compound & space group & functional & metalens zone efficiency at 532 nm [%] \\
\hline
trigonal Na2 O3 Te1 & P-3, No. 147 & Meep, on r2SCAN with the gap of HSE06 & 17.5 \\
monoclinic Ca3 O6 Te1 & P2_1/c, No. 14 & Meep, on r2SCAN with the gap of HSE06 & 18.1 \\